First-principles data

compound & symmetry & system & method & result \\
\hline
Ti4N2O5 & I4cm & - & AM05 & hole conductivity effective mass (directional harmonic mean) 0.688 mₑ \\
Ge2SnSSe5 & No. 8 & - & SCAN+rVV10 & E_form -0.22 eV per atom \\
Li6WO6 & R-3 & - & B1WC & calculated band gap 4.91 eV \\
Nb4LiAlC2 & No. 187 & keeping the Nb4ZnAlC2 lattice & r²SCAN & spectral reflectance at 589 nm 41.64 %; n(589 nm) 2.779; Im(ñ) at 589 nm 2.183; n(193 nm) 1.944; Im(ñ) at 193 nm 2.187 \\